Task: estimate the DFT (r2SCAN) result for B20 ruthenium monosilicide (remark: without LO-TO splitting).
Answer: highest zone-center phonon frequency 447 cm-1

Q: What does rVV10 give for Rh3P3I5Br in P31m (remark: without LO-TO splitting)?
A: The highest zone-center phonon frequency is 407 cm-1.

Q: What does SOGGA11 give for B2PAs in P-4m2 (at 16 GPa) (remark: without LO-TO splitting)?
A: The highest zone-center phonon frequency is 824 cm-1.

Q: What does DFT (r2SCAN) give for RbTl2NbSe4 in I-42m (at 1 GPa) (remark: without LO-TO splitting)?
A: The highest zone-center phonon frequency is 315 cm-1.